Calculated properties

Fe5Si3 in P63/mcm, Sb substituting for Fe (15-fold site), 1 in 20 by HSEsol => density of states within about 0.4 eV of the Fermi energy 0.241 states/eV per atom, spin polarization near EF -31.07 %, largest atomic spin magnetic moment 2.744 μ_B
triclinic CuNbO3 in P-1, No. 2, (010) surface plane, 9.0 Å thick film by r2SCAN+D3(BJ)-ATM => valence band maximum below the vacuum level 5.3 eV